| compound | space group | case | method | substitutional energy [eV] |
|---|---|---|---|---|
| Cs4HClBr2 | P2/m | I substituting for Br (site 2 of 2), 1 in 8 | HSE06 | 0.46 |
| LaY5Bi6 | C2/m | Ge substituting for Bi (site 2 of 2), 1 in 18 | r2SCAN+D3(BJ)-ATM | 0.76 |